formula, case, theory, remark, result
gaseous F3NO, name: trifluoramine oxide, binary-encounter-Bethe (BEB) theory on G0W0 levels//ωB97X-D3(BJ), this method missed its lab check, σ_max (total electron-impact ionization) 6.51 Å²
gaseous WCl4, name: tungsten tetrachloride, binary-encounter-Bethe (BEB) theory on G0W0 levels//ωB97X-D3(BJ), not checked against measurements, σ_max (total electron-impact ionization) 18.6 Å²; electron energy E_max at peak ionization cross section 68 eV